Relaxed structures from a DFT study of interstitial Co in Zn4SeS3 (P-43m)

They can include metastable forms and reference structures, such as a clean host or a free molecule. Learned potentials proposed many of the starting structures, and made any amorphous part.

A periodic cell (1 Co, 18 S, 6 Se and 24 Zn atoms, charge -1, net moment 2 μB), relaxed in DD-RSH-CAM:
49
Lattice="-5.4591 -5.4591 5.4591 -5.4591 5.4591 5.4591 -5.4591 0 -10.9182" pbc="T T T"
Zn -6.904 1.326 -6.96
S -8.209 -2.751 -5.59
S -8.254 2.633 -5.597
Se -5.438 0.001 -5.532
Se -10.777 -5.333 -5.336
Zn -6.869 -1.441 -4.217
Zn -9.581 1.413 -4.125
Zn -12.232 4.123 -4.13
Zn -4.065 1.323 -4.036
Zn -8.823 -3.476 -3.369
S -11.062 -2.749 -2.801
S -8.211 0.075 -2.761
S -11.029 2.623 -2.767
S -5.455 2.676 -2.761
S -2.645 0.031 -2.731
Co -7.28 -1.986 -1.807
Zn -12.435 1.301 -1.473
Zn -9.692 -1.445 -1.448
Zn -3.92 -1.359 -1.393
Zn -6.885 1.44 -1.424
Zn -9.622 3.864 -1.401
Se -5.508 -0.052 -0.047
Se -10.999 -0.01 -0.001
S -8.203 2.68 0.02
S -8.257 -2.628 0.216
Zn -12.338 -1.597 1.278
Zn -4.104 1.391 1.35
Zn -9.521 1.33 1.375
Zn -6.872 4.058 1.362
Zn -6.864 -1.368 1.521
S -13.804 -0.425 2.574
S -2.781 -0.036 2.635
S -5.457 -2.746 2.727
S -5.485 2.727 2.691
S -10.695 2.83 2.685
S -8.21 0.027 2.786
Zn -12.572 1.089 3.809
Zn -9.57 -1.414 4.027
Zn -4.068 -1.407 4.01
Zn -6.762 -4.115 4.13
Zn -6.867 1.434 4.064
Zn -4.176 4.108 4.087
S -8.244 -2.762 5.388
Se -11.012 0.025 5.356
Se -5.497 -0.038 5.416
S -8.156 2.744 5.489
Zn -6.95 -1.422 6.791
Zn -9.586 1.416 6.78
S -8.311 -0.046 8.092

A periodic cell (1 Co, 18 S, 6 Se and 24 Zn atoms, charge -2, net moment 1 μB), relaxed in DD-RSH-CAM:
49
Lattice="-5.4591 -5.4591 5.4591 -5.4591 5.4591 5.4591 -5.4591 0 -10.9182" pbc="T T T"
Zn -6.926 1.307 -6.924
S -8.246 -2.798 -5.688
S -8.25 2.657 -5.581
Se -5.503 -0.044 -5.497
Se -10.779 -5.348 -5.348
Zn -7.006 -1.498 -4.185
Zn -4.077 1.325 -4.075
Zn -9.534 1.433 -4.079
Zn -12.242 4.13 -4.13
Zn -8.823 -3.445 -3.376
S -11.147 -2.799 -2.824
S -11.017 2.657 -2.777
S -2.656 0.046 -2.729
S -8.167 0.172 -2.714
Co -7.32 -2.106 -1.854
Zn -9.658 -1.492 -1.575
Zn -12.393 1.292 -1.499
Zn -3.944 -1.351 -1.402
Zn -6.856 1.512 -1.4
Zn -9.616 3.902 -1.39
Se -10.961 -0.035 -0.059
Se -5.498 -0.017 -0.041
S -8.196 2.715 0.047
S -8.341 -2.559 0.23
Zn -12.324 -1.551 1.278
Zn -9.551 1.345 1.371
Zn -4.095 1.399 1.357
Zn -6.874 4.04 1.424
Zn -6.896 -1.347 1.475
S -13.799 -0.386 2.578
S -2.792 -0.042 2.642
S -10.673 2.891 2.634
S -10.893 -2.751 2.691
S -5.498 -2.742 2.687
S -5.477 2.7 2.732
S -8.193 0.059 2.787
Zn -12.478 1.03 3.916
Zn -9.521 -1.419 4.001
Zn -4.1 -1.424 3.976
Zn -6.749 -4.125 4.113
Zn -6.853 1.414 4.113
Zn -4.156 4.109 4.086
S -8.231 -2.789 5.366
Se -10.93 -0.075 5.436
Se -5.464 -0.049 5.459
S -8.167 2.748 5.49
Zn -6.97 -1.44 6.781
Zn -9.578 1.418 6.793
S -8.294 -0.049 8.091

A periodic cell (1 Co, 18 S, 6 Se and 24 Zn atoms, charge +3), relaxed in DD-RSH-CAM:
49
Lattice="-5.4591 -5.4591 5.4591 -5.4591 5.4591 5.4591 -5.4591 0 -10.9182" pbc="T T T"
S -8.17 0 -8.144
Zn -6.895 1.431 -6.817
S -8.187 -2.951 -5.461
Se -5.484 0.007 -5.472
S -8.189 3.004 -5.46
Se -10.892 0.008 -5.448
Zn -9.481 1.427 -4.1
Zn -6.832 -1.431 -4.042
Zn -12.34 -1.323 -4.022
Zn -9.713 -3.859 -3.863
S -10.809 2.859 -2.858
S -8.204 0 -2.772
S -5.436 -2.697 -2.72
S -2.658 -0.032 -2.685
S -11.023 -2.604 -2.606
S -5.333 2.584 -2.603
S -13.691 0.032 -2.487
Zn -12.119 1.606 -1.599
Zn -6.801 -4.009 -1.407
Zn -9.502 -1.352 -1.374
Zn -4.018 -1.41 -1.374
Zn -6.871 1.325 -1.355
Zn -9.495 4.138 -1.438
S -8.245 2.727 -0.078
S -8.227 -2.756 -0.033
Se -5.458 -0.066 -0.002
Se -16.21 0.035 -0.015
Co -13.645 0.009 -0.006
Se -11.083 0.037 0.012
Zn -6.914 4.048 1.337
Zn -9.452 -4.145 1.408
Zn -6.899 -1.409 1.373
Zn -1.417 -1.35 1.373
Zn -4.043 1.323 1.353
Zn -9.531 1.464 1.423
Zn -12.066 -1.587 1.605
S -13.601 0.032 2.485
S -5.583 2.582 2.599
S -5.481 -2.697 2.719
S -8.259 -0.032 2.683
Zn -4.312 3.87 3.854
Zn -6.844 -3.997 4.035
Zn -4.085 -1.432 4.043
Zn -6.924 1.314 4.048
Zn -9.462 -1.411 4.121
S -8.131 -2.732 5.535
Se -10.917 -0.012 5.458
S -8.146 2.702 5.49
Zn -9.576 1.452 6.865

A periodic cell (1 Co, 18 S, 6 Se and 24 Zn atoms, charge +3, net moment 2 μB), relaxed in DD-RSH-CAM:
49
Lattice="-5.4591 -5.4591 5.4591 -5.4591 5.4591 5.4591 -5.4591 0 -10.9182" pbc="T T T"
S -8.164 -0.002 -8.166
Zn -9.51 -1.405 -6.862
Zn -6.894 1.412 -6.819
Se -10.856 -5.402 -5.491
S -8.184 -2.823 -5.462
Se -10.898 -0.015 -5.451
Se -5.471 0.009 -5.47
S -8.194 2.853 -5.445
Zn -6.83 -1.418 -4.067
Zn -4.013 1.321 -4.061
Zn -9.5 1.404 -4.092
Zn -9.688 -3.876 -3.9
S -8.207 -0.028 -2.759
S -10.83 2.834 -2.828
S -5.449 -2.7 -2.723
S -2.666 -0.005 -2.708
S -11.021 -2.628 -2.632
S -13.685 0.042 -2.626
S -5.356 2.562 -2.57
Zn -12.14 1.56 -1.549
Zn -6.815 -4.042 -1.424
Zn -3.972 -1.457 -1.431
Zn -9.527 -1.366 -1.383
Zn -7 1.366 -1.383
Zn -9.499 4.126 -1.418
S -8.224 -2.753 -0.043
Co -13.65 0.001 0.006
Se -10.976 0.007 0.043
Se -5.392 -0.046 -0.009
S -8.235 2.739 -0.018
Zn -7.017 -1.446 1.407
Zn -1.405 -1.353 1.364
Zn -9.541 1.443 1.426
Zn -3.995 1.381 1.4
Zn -6.877 4.066 1.351
Zn -12.123 -1.589 1.595
S -13.614 0.024 2.619
S -5.547 2.616 2.625
S -5.451 -2.642 2.653
S -8.241 -0.009 2.71
Zn -4.257 3.914 3.894
Zn -6.839 -3.982 4.016
Zn -9.485 -1.395 4.132
Zn -6.875 1.331 4.067
S -8.14 -2.723 5.492
Se -10.918 0.007 5.458
S -8.142 2.712 5.467
Zn -9.534 1.43 6.839
Zn -6.887 -1.329 6.883

A periodic cell (1 Co, 18 S, 6 Se and 24 Zn atoms, charge -3), relaxed in DD-RSH-CAM:
49
Lattice="-5.4591 -5.4591 5.4591 -5.4591 5.4591 5.4591 -5.4591 0 -10.9182" pbc="T T T"
Zn -6.795 1.121 -6.955
S -8.362 2.207 -5.719
Se -5.308 -0.247 -5.648
S -8.234 -2.676 -5.529
Zn -9.712 -3.926 -4.159
Zn -6.824 -1.37 -4.16
Zn -4.061 1.234 -4.196
Zn -9.594 1.276 -4.008
Zn -7.416 3.431 -3.859
S -11.049 2.725 -2.852
S -8.224 -0.17 -2.759
S -11.115 -2.694 -2.725
S -2.708 -0.026 -2.746
Zn -9.04 3.74 -1.932
Zn -7.219 1.773 -1.779
Zn -9.541 -1.559 -1.424
Zn -4.135 -1.309 -1.398
Zn -12.338 1.404 -1.447
Zn -6.807 -3.887 -1.292
Zn -14.049 -0.872 -0.409
Se -5.627 0.131 -0.171
Se -10.694 0.155 -0.151
S -8.185 -2.668 0.116
S -8.112 2.82 0.148
Co -12.633 0.333 1.17
Zn -6.839 -1.257 1.379
Zn -4.245 1.398 1.372
Zn -9.414 1.451 1.407
Zn -6.726 4.012 1.524
S -10.756 -2.801 2.58
S -2.812 -0.073 2.556
S -5.512 -2.701 2.689
S -10.905 2.746 2.691
S -8.182 0.027 2.775
S -5.349 2.776 2.843
S -13.93 0.569 2.992
Zn -6.916 -4.03 4.031
Zn -9.559 -1.431 3.978
Zn -4.111 -1.338 4.012
Zn -6.797 1.46 4.02
S -8.289 -2.758 5.44
Se -10.928 -0.012 5.433
S -8.279 2.706 5.368
Se -5.511 5.453 5.365
Se -5.602 -0.094 5.465
Zn -6.917 4.029 6.711
Zn -7.066 -1.395 6.885
Zn -9.554 1.4 6.853
S -8.293 0.016 8.224

A periodic cell (1 Co, 18 S, 6 Se and 24 Zn atoms, charge -3, net moment 2 μB), relaxed in DD-RSH-CAM:
49
Lattice="-5.4591 -5.4591 5.4591 -5.4591 5.4591 5.4591 -5.4591 0 -10.9182" pbc="T T T"
Zn -6.786 1.083 -6.951
S -8.436 2.095 -5.773
Se -5.303 -0.255 -5.624
S -8.211 -2.757 -5.499
Zn -6.826 -1.385 -4.158
Zn -4.066 1.261 -4.196
Zn -9.735 -3.954 -4.089
Zn -9.614 1.229 -3.991
Zn -7.539 3.357 -3.938
S -11.037 2.737 -2.884
S -5.421 -2.683 -2.756
S -11.13 -2.689 -2.689
S -8.212 -0.187 -2.748
S -2.712 -0.002 -2.749
Zn -9.022 3.76 -1.938
Zn -7.194 1.76 -1.787
Zn -12.289 1.394 -1.493
Zn -9.545 -1.541 -1.382
Zn -4.119 -1.288 -1.392
Zn -6.774 -3.847 -1.268
Zn -14.098 -0.963 -0.486
Se -5.62 0.145 -0.162
Se -10.648 0.213 -0.139
S -8.165 -2.644 0.139
S -8.073 2.849 0.124
Co -12.725 0.363 1.113
Zn -6.827 -1.239 1.397
Zn -4.244 1.399 1.395
Zn -9.378 1.5 1.415
Zn -6.716 4.044 1.523
S -10.797 -2.74 2.519
S -2.816 -0.104 2.556
S -5.492 -2.695 2.692
S -8.175 0.046 2.781
S -5.356 2.792 2.85
S -13.929 0.595 3.084
Zn -6.92 -4.01 4.028
Zn -9.571 -1.423 3.959
Zn -4.08 -1.38 4.042
Zn -6.781 1.453 4.034
Se -5.514 -5.434 5.364
S -8.315 -2.759 5.431
Se -10.909 0.001 5.432
S -8.269 2.711 5.363
Se -5.609 -0.137 5.47
Zn -6.916 4.04 6.687
Zn -9.54 1.409 6.848
Zn -7.084 -1.421 6.883
S -8.28 0.023 8.218

A periodic cell (1 Co, 18 S, 6 Se and 24 Zn atoms, charge -1, net moment 2 μB), relaxed in DD-RSH-CAM with forces of up to 0.10 eV/Å left:
49
Lattice="-5.4591 -5.4591 5.4591 -5.4591 5.4591 5.4591 -5.4591 0 -10.9182" pbc="T T T"
Zn -6.91 1.334 -6.942
S -8.233 -2.768 -5.646
S -8.249 2.659 -5.579
Se -5.463 -0.019 -5.517
Se -10.774 -5.34 -5.334
Zn -6.929 -1.46 -4.26
Zn -9.58 1.424 -4.126
Zn -12.236 4.129 -4.128
Zn -4.086 1.314 -4.022
Zn -8.816 -3.451 -3.395
S -11.068 -2.756 -2.799
S -8.218 0.111 -2.754
S -11.017 2.646 -2.769
S -5.453 2.693 -2.757
S -2.656 0.029 -2.72
Co -7.257 -1.945 -1.878
Zn -9.678 -1.467 -1.461
Zn -12.409 1.295 -1.492
Zn -3.92 -1.371 -1.381
Zn -6.888 1.461 -1.421
Zn -9.61 3.875 -1.395
Se -5.515 -0.048 -0.054
Se -10.985 -0.023 -0.015
S -8.198 2.695 0.039
S -8.246 -2.699 0.166
Zn -12.344 -1.562 1.301
Zn -9.527 1.333 1.375
Zn -4.11 1.393 1.354
Zn -6.866 4.062 1.385
Zn -6.881 -1.396 1.477
S -13.778 -0.365 2.623
S -2.78 -0.027 2.642
S -5.48 -2.761 2.704
S -5.488 2.718 2.706
S -10.703 2.796 2.726
S -8.204 0.011 2.762
Zn -12.566 1.135 3.894
Zn -9.56 -1.406 4.027
Zn -4.092 -1.409 3.974
Zn -6.761 -4.121 4.135
Zn -6.865 1.409 4.065
Zn -4.17 4.11 4.088
S -8.25 -2.772 5.385
Se -10.994 0.017 5.377
Se -5.488 -0.05 5.423
S -8.145 2.731 5.489
Zn -6.95 -1.437 6.788
Zn -9.569 1.409 6.79
S -8.293 -0.055 8.097

A periodic cell (18 S, 6 Se and 24 Zn atoms), relaxed in DD-RSH-CAM with forces of up to 0.11 eV/Å left:
48
Lattice="-5.4591 -5.4591 5.4591 -5.4591 5.4591 5.4591 -5.4591 0 -10.9182" pbc="T T T"
Zn -6.858 1.369 -6.891
S -8.191 -2.758 -5.49
Se -5.458 -0.027 -5.489
S -8.185 2.701 -5.487
Zn -9.52 -4.086 -4.087
Zn -6.855 -1.431 -4.09
Zn -9.522 1.371 -4.089
S -10.92 -2.757 -2.757
S -8.185 -0.025 -2.765
S -2.729 -0.028 -2.756
S -10.917 2.703 -2.76
S -5.456 2.701 -2.762
Zn -6.857 -4.089 -1.43
Zn -9.514 -1.429 -1.435
Zn -4.06 -1.425 -1.425
Zn -12.316 1.373 -1.428
Zn -6.856 1.374 -1.425
Zn -9.516 4.035 -1.425
S -8.187 -2.759 -0.032
Se -10.916 -0.037 -0.039
Se -5.462 -0.032 -0.025
S -8.189 2.701 -0.024
Zn -9.515 -4.089 1.37
Zn -12.313 -1.426 1.371
Zn -6.862 -1.428 1.374
Zn -9.522 1.371 1.372
Zn -4.062 1.371 1.371
Zn -6.858 4.035 1.373
S -5.461 -2.759 2.701
S -13.648 -0.029 2.7
S -8.191 -0.027 2.704
S -2.733 -0.029 2.702
S -10.916 2.702 2.706
S -5.463 2.698 2.702
Zn -6.861 -4.086 4.034
Zn -9.52 -1.427 4.032
Zn -4.065 -1.427 4.032
Zn -6.863 1.371 4.036
Zn -4.065 4.032 4.03
S -8.19 -2.756 5.433
Se -10.918 -0.028 5.43
Se -5.46 -0.028 5.433
S -8.192 2.701 5.434
Se -5.46 5.432 5.433
Zn -6.859 -1.426 6.832
Zn -9.521 1.37 6.834
Zn -6.861 4.034 6.831
S -8.188 -0.029 8.163

A periodic cell (1 Co, 18 S, 6 Se and 24 Zn atoms, net moment 1 μB), relaxed in HSE06 with forces of up to 0.11 eV/Å left:
49
Lattice="-5.4591 -5.4591 5.4591 -5.4591 5.4591 5.4591 -5.4591 0 -10.9182" pbc="T T T"
Zn -6.883 1.378 -6.872
S -8.267 -2.824 -5.589
Se -5.503 -0.041 -5.48
S -8.21 2.713 -5.483
Zn -6.962 -1.513 -4.246
Zn -9.542 -4.086 -4.075
Zn -9.572 1.404 -4.116
Zn -4.132 1.337 -4.041
S -10.957 -2.768 -2.76
S -2.741 -0.003 -2.729
S -8.249 0.095 -2.692
S -10.94 2.708 -2.744
S -5.472 2.727 -2.735
Co -7.029 -1.589 -1.894
Zn -12.328 1.335 -1.466
Zn -6.904 -4.101 -1.443
Zn -9.566 -1.446 -1.438
Zn -4.018 -1.42 -1.383
Zn -6.876 1.441 -1.384
Zn -9.541 4.028 -1.407
S -8.225 -2.759 0.033
Se -10.953 -0.039 -0.023
Se -5.473 -0.011 -0.006
S -8.203 2.739 0.02
Zn -9.508 1.33 1.34
Zn -12.346 -1.427 1.391
Zn -6.879 -1.42 1.399
Zn -4.066 1.396 1.399
Zn -6.869 4.061 1.407
S -5.483 -2.764 2.69
S -13.687 -0.045 2.708
S -8.192 -0.018 2.721
S -2.748 -0.015 2.714
S -5.477 2.71 2.722
S -10.809 2.671 2.755
Zn -6.868 -4.071 4.043
Zn -9.535 -1.401 4.044
Zn -4.1 -1.421 3.993
Zn -6.871 1.38 4.049
Zn -4.079 4.044 4.042
S -8.216 -2.756 5.426
Se -10.955 -0.02 5.432
Se -5.471 -0.043 5.434
Se -5.486 5.428 5.445
S -8.178 2.698 5.475
Zn -6.882 -1.441 6.825
Zn -9.542 1.364 6.826
Zn -6.872 4.041 6.86
S -8.212 -0.05 8.14

A periodic cell (1 Co, 18 S, 6 Se and 24 Zn atoms, charge +1, net moment 2 μB), relaxed in HSE06 with forces of up to 0.11 eV/Å left:
49
Lattice="-5.4591 -5.4591 5.4591 -5.4591 5.4591 5.4591 -5.4591 0 -10.9182" pbc="T T T"
S -8.186 0.002 -8.187
Zn -6.868 1.399 -6.88
S -8.127 -2.707 -5.474
Se -5.457 -0.016 -5.473
S -8.182 2.727 -5.461
Se -10.904 5.452 -5.451
Se -10.891 -0.003 -5.434
Zn -9.513 -4.033 -4.092
Zn -9.534 1.433 -4.058
Zn -6.942 -1.279 -3.963
S -10.902 -2.735 -2.73
S -2.716 0.016 -2.727
S -8.239 0.053 -2.676
S -10.934 2.746 -2.678
Zn -12.423 1.283 -1.511
Zn -9.417 4.172 -1.5
Zn -6.839 -4.031 -1.406
Zn -9.524 -1.415 -1.384
Zn -4.036 -1.381 -1.409
Zn -6.845 1.425 -1.382
S -8.183 -2.733 0.001
Se -10.91 0.034 -0.004
Se -5.468 -0.01 -0.012
Co -10.925 2.729 -0.004
S -8.234 2.736 0.001
Zn -9.503 -4.066 1.409
Zn -12.302 -1.41 1.381
Zn -6.82 -1.433 1.399
Zn -1.413 -1.384 1.405
Zn -4.069 1.387 1.398
Zn -6.872 4.073 1.407
Zn -9.406 1.291 1.503
S -10.918 -2.729 2.721
S -5.431 -2.749 2.736
S -13.593 0.052 2.67
S -10.902 2.744 2.681
S -5.478 2.717 2.711
S -8.122 -0.062 2.79
Zn -4.047 -1.384 4.046
Zn -6.841 -4.063 4.069
Zn -9.525 -1.43 4.084
Zn -6.826 1.404 4.094
Zn -4.089 4.026 4.062
Se -10.936 -0.009 5.439
S -8.194 -2.757 5.462
S -8.186 2.731 5.454
Zn -6.844 -1.436 6.831
Zn -9.536 1.401 6.823
S -8.241 -0.068 8.126

A periodic cell (1 Co, 18 S, 6 Se and 24 Zn atoms, net moment 1 μB), relaxed in DD-RSH-CAM:
49
Lattice="-5.4591 -5.4591 5.4591 -5.4591 5.4591 5.4591 -5.4591 0 -10.9182" pbc="T T T"
Zn -6.886 1.333 -6.852
S -8.279 -2.848 -5.658
S -8.205 2.723 -5.512
Se -5.593 -0.114 -5.398
Zn -9.483 -4.04 -4.053
Zn -7.095 -1.64 -4.109
Zn -9.591 1.476 -4.12
Zn -4.164 1.293 -4.046
S -10.979 -2.795 -2.759
S -2.723 0.011 -2.734
S -8.266 0.191 -2.7
S -10.963 2.745 -2.739
Co -6.966 -1.513 -1.667
Zn -6.915 -4.108 -1.498
Zn -9.57 -1.453 -1.501
Zn -12.313 1.31 -1.499
Zn -3.939 -1.429 -1.381
Zn -6.884 1.538 -1.401
Zn -9.584 4.046 -1.367
Se -5.495 -0.028 -0.053
S -8.26 -2.798 0.026
Se -10.929 -0.04 -0.039
S -8.209 2.77 0.037
Zn -9.461 1.304 1.339
Zn -6.895 -1.466 1.392
Zn -12.346 -1.424 1.36
Zn -1.4 -1.378 1.389
Zn -4.087 1.401 1.381
Zn -6.856 4.079 1.41
S -5.476 -2.772 2.673
S -10.917 -2.712 2.694
S -13.701 -0.071 2.706
S -8.158 -0.044 2.723
S -2.769 -0.008 2.688
S -5.482 2.707 2.713
S -10.729 2.645 2.761
Zn -9.533 -1.393 4.037
Zn -4.113 -1.406 3.973
Zn -4.087 4.054 4.032
Zn -6.844 -4.07 4.053
Zn -6.853 1.368 4.057
S -8.227 -2.764 5.414
Se -10.953 -0.005 5.42
Se -5.463 -0.043 5.45
S -8.147 2.692 5.487
Zn -6.89 -1.463 6.812
Zn -9.531 1.362 6.814
S -8.214 -0.064 8.121
Se -10.914 -0.002 10.909

A periodic cell (1 Co, 18 S, 6 Se and 24 Zn atoms, charge +1, net moment 2 μB), relaxed in DD-RSH-CAM with forces of up to 0.15 eV/Å left:
49
Lattice="-5.4591 -5.4591 5.4591 -5.4591 5.4591 5.4591 -5.4591 0 -10.9182" pbc="T T T"
S -8.19 0 -8.179
Zn -9.508 -1.385 -6.861
Zn -6.876 1.397 -6.867
S -8.127 -2.709 -5.468
Se -5.468 -0.015 -5.461
S -8.193 2.724 -5.451
Se -10.89 -0.002 -5.424
Se -10.909 5.446 -5.445
Zn -9.528 -4.024 -4.092
Zn -9.545 1.439 -4.04
Zn -6.96 -1.273 -3.948
S -10.911 -2.733 -2.716
S -2.723 0.013 -2.718
S -8.252 0.059 -2.659
S -5.467 2.724 -2.733
S -10.943 2.754 -2.664
Zn -12.44 1.275 -1.509
Zn -9.419 4.188 -1.496
Zn -6.842 -4.021 -1.393
Zn -9.541 -1.407 -1.371
Zn -4.046 -1.386 -1.406
Zn -6.86 1.43 -1.37
S -8.194 -2.724 0.007
Se -10.93 0.038 0.012
Se -5.477 -0.012 -0.011
Co -10.922 2.731 -0.003
S -8.247 2.741 0.012
Zn -9.509 -4.066 1.415
Zn -12.309 -1.415 1.388
Zn -6.823 -1.436 1.406
Zn -1.42 -1.386 1.41
Zn -4.076 1.384 1.401
Zn -6.877 4.077 1.408
Zn -9.41 1.28 1.519
S -5.431 -2.747 2.744
S -13.594 0.068 2.667
S -10.909 2.741 2.682
S -5.489 2.716 2.712
S -8.121 -0.072 2.809
Zn -6.842 -4.067 4.072
Zn -9.53 -1.44 4.09
Zn -6.825 1.4 4.103
Zn -4.096 4.019 4.065
Se -10.936 -0.011 5.436
S -8.196 -2.763 5.467
S -8.191 2.728 5.458
Zn -6.846 -1.438 6.834
Zn -9.544 1.4 6.825
S -8.254 -0.078 8.122
